Calculated properties

Compound; Case; Functional; Remark; ε(+1/0) − E_VBM at -2% (001) biaxial strain, lowest-energy orientation [eV]; ε(+1/0) − E_VBM at +2% (001) biaxial strain, lowest-energy orientation [eV]; CTL (+1/0) from the valence band edge at -1% strain, [110] uniaxial loading, most favourable orientation [eV]
c-Si; interstitial Pt atom (Pt_i), ground-state structure at each charge state q; hybrid DFT (HSE06); a charge isn't stable at this strain; -0.004; -0.066; -0.016